Simulation summary

Crystal; Space group; Case; Functional; Result; measured
Al₂CuO₆Si; P3̄m1; -; PBE+D3(BJ); "mean density of states in a window of roughly ±0.2 eV centred on EF 0.305 states/eV per atom; spin polarisation of the electronic states near the Fermi level -96.71 %; largest local spin magnetic moment μ_spin 0.646 Bohr magnetons"; -
barium disilicide; P3̄m1; constrained to the CaSi₂ lattice; GGA-PBEsol; mean density of states in a window of roughly ±0.2 eV centred on EF 0.351 states/eV per atom; -
Fe₂O₅Sr₂; P4/mmm; AFM, alternating (100) planes; GGA-PBE; "mean density of states in a window of roughly ±0.2 eV centred on EF 0.302 states/eV per atom; spin polarisation of the electronic states near the Fermi level -64.11 %; largest local spin magnetic moment μ_spin 3.527 Bohr magnetons; relative energy vs. the run started from ferromagnetic order 86.48 meV per Fe atom"; Fe2O5Sr2 (Pnma): ordered moment = 4.5 μB (for Fe, 77 K)
HfS₂Se₂Sn; -; ultrathin sheet, constrained to the TiSnS₂Se₂ lattice; GGA-PBEsol; mean density of states in a window of roughly ±0.2 eV centred on EF 0.167 states/eV per atom; -
In2NAs; P3m1; -; vdW-DF; mean density of states in a window of roughly ±0.2 eV centred on EF 0.213 states/eV per atom; -
ZrTi2PtSi4; Pm; -1.5% biaxial strain in the (001) plane, other dimensions held; GGA-PBEsol; "mean density of states in a window of roughly ±0.2 eV centred on EF 0.574 states/eV per atom; ΔE vs. the undeformed cell 8.251 meV/atom; half-trace of the in-plane stress tensor (compression negative) -5.765 GPa"; -
CoNiSi₄; P4/mmm; -0.75% strain applied along the [001] axis; AM05; "mean density of states in a window of roughly ±0.2 eV centred on EF 0.177 states/eV per atom; ΔE vs. the undeformed cell 0.399 meV/atom; uniaxial stress σ (positive in tension) -1.232 GPa"; -
Sn2S3Se; P3m1; on the lattice of W2S3Se; optB86b-vdW; mean density of states in a window of roughly ±0.2 eV centred on EF 0.474 states/eV per atom; -
Pt2NiCd; C2/m; +1% biaxial strain in the (010) plane; LDA (VWN); "mean density of states in a window of roughly ±0.2 eV centred on EF 0.963 states/eV per atom; Fermi velocity averaged over the Fermi surface 3.419 10⁵ m/s"; -
N₂NbTi; P4/mmm; -; GGA-PBE; "mean density of states in a window of roughly ±0.2 eV centred on EF 0.475 states/eV per atom; Fermi velocity averaged over the Fermi surface 7.697 10⁵ m/s"; -
N₃Nb₂Zr; Immm; -; GGA-PBEsol; mean density of states in a window of roughly ±0.2 eV centred on EF 0.385 states/eV per atom; -
NbPtS₄; P3̄m1; -; r²SCAN+D3(BJ); mean density of states in a window of roughly ±0.2 eV centred on EF 0.366 states/eV per atom; -
AgOsS₃; R3c; ε_biax = -1% in the (0001) plane; revPBE; mean density of states in a window of roughly ±0.2 eV centred on EF 0.673 states/eV per atom; -
MoRuTaW; F4̄3m; ε_biax = +1% in the (001) plane; LAK; "mean density of states in a window of roughly ±0.2 eV centred on EF 0.629 states/eV per atom; Fermi velocity averaged over the Fermi surface 4.223 10⁵ m/s"; -
IrCuAl; C2/m; at 4 GPa; revPBE; mean density of states in a window of roughly ±0.2 eV centred on EF 0.507 states/eV per atom; -
Zr5Al2C3; R-3m; +3% uniaxial strain along [11-20]; optB88-vdW; mean density of states in a window of roughly ±0.2 eV centred on EF 0.305 states/eV per atom; -